[r²SCAN] Cd2Hg3ZnS6 in P3m1, arsenic at the sulfur position (As_{S}) (site 5 of 6), 1 in 24: a = 4.104 Å, cell parameter along the c axis = 20.41 Å, mean dopant–neighbour distance over the 4 closest atoms = 2.566 Å, per-atom volume change ΔV/V_0 = 0.347 %
[PBEsol] HfPdCuIn in F-43m: density of states within about 0.4 eV of the Fermi energy = 0.390 states/eV per atom
[PBEsol] (11-20) MgCd4S5 surface in R3m, 4.1 Å film: ionization energy = 6.08 eV
[PET-MAD-S 1.6 (machine-learned potential)] VMo4Ge3 in I4/mcm: polycrystalline shear modulus in the Voigt-Reuss-Hill approximation = 115.2 GPa, Hill-averaged Young's modulus = 290.0 GPa, elastic stiffness constant C11 = 392.7 GPa, elastic stiffness constant C12 = 131.2 GPa, elastic stiffness constant C13 = 108.2 GPa, elastic stiffness constant C33 = 332.1 GPa
[HSE06] Ta6Ru7 in R-3m: calculated band gap = 0.00 eV
[r²SCAN] Ba2La4Sb3O2 in I4/mmm, neutral oxygen self-interstitial (O_{i}), 33-atom cell, from the pure elements: ΔE_f = -4.09 eV
[HSE06] WMoS2Te2, As substituting for S (next to 1 Mo and 2 W) in a sheet, 1 in 12 (remark: doubtful): ionization energy = 4.75 eV
[SevenNet-l3i5 (machine-learned potential)] SrCaAl4O8 in Imm2, neutral O vacancy (site 2 of 3), 42-atom cell, from the pure elements: ΔE_f = 6.24 eV
[PET-OMat-S+D3(BJ) (machine-learned potential)] RbKMgH4 in I4mm, neutral magnesium vacancy (V_{Mg}), 63-atom cell, from the pure elements: ΔE_f = 4.46 eV
[PBEsol] HfTa3V4C8 in Pm, niobium at the vanadium position (Nb_{V}) (site 2 of 4), 1 in 8: density of states within about 0.4 eV of the Fermi energy = 0.409 states/eV per atom
[LDA] tetragonal Pt3Al in P4/mbm, calcium at the platinum position (Ca_{Pt}) (site 3 of 3), 1 in 24 (remark: doubtful: a label or description may not fit the structure that was computed): density of states within about 0.4 eV of the Fermi energy = 0.473 states/eV per atom
[AM05] Mg3Cd2Zn3O8 in Pm, neutral cadmium vacancy (V_{Cd}) (site 2 of 2), 32-atom cell: calculated maximum gap around the Fermi energy = 1.102 eV, calculated HOMO-LUMO energy gap ΔE_HL = 0.000 eV
[r²SCAN] (100) Ga2BN3 surface in Imm2, 5.9 Å film: ⟨d_NN⟩ = 1.636 Å, z_max − z_min of the slab's atomic positions = 4.433 Å, minimum atomic pair distance r_min = 1.457 Å
[LDA] Mg2GeSiN4 in Pmn21, Fe substituting for Si, 1 in 4 (remark: doubtful): calculated maximum gap around the Fermi energy = 0.531 eV
[PBEsol] H2MnP2O7 in C2/c, germanium at the phosphorus position (Ge_{P}), 1 in 8: total spin moment per cell = 19 μB, maximum spin magnetic moment on a single atom = 4.144 μB
[PBEsol+DMFT] Sr2FeAlO6 in P4/mmm, neutral strontium vacancy (V_{Sr}), 40-atom cell: largest persistent d-electron local moment in the paramagnet = 2.879 μB, maximum instantaneous local moment of a d shell = 3.150 μB
[HISS] Mo5CuAl2 in P-4m2, neutral Al vacancy, 32-atom cell: density of states within about 0.4 eV of the Fermi energy = 0.416 states/eV per atom
[r²SCAN] Nb2TiMoC4 in I-4m2: mean atomic volume = 10.7 Å³/atom
[r²SCAN] ScNi2Al3 in P6_3/mmc, neutral aluminum on the nickel site (Al_{Ni}), 48-atom cell: average nearest-neighbor outward relaxation at the defect site = -0.061 Å, maximum displacement of a host atom from its unrelaxed position = 0.375 Å
[rev-vdW-DF2] Sr3Pt8Zn in Cm, neutral platinum vacancy (V_{Pt}) (site 2 of 4), 36-atom cell: density of states within about 0.4 eV of the Fermi energy = 0.510 states/eV per atom
[PBEsol] ScRhSi3 in Cmmm, (100) surface, 5.9 Å film: density of states within about 0.2 eV of the Fermi energy = 0.690 states/eV per atom
[MACE-MPA-0 (machine-learned potential)] MnFe7 in I4/mmm: heat of formation = 0.03 eV per atom
[HISS] Nb3Ti5C8 in R3m: density of states within about 0.4 eV of the Fermi energy = 0.184 states/eV per atom
[r²SCAN] Sc3Hf2Sb3 in P6_3/mcm: density of states within about 0.4 eV of the Fermi energy = 0.593 states/eV per atom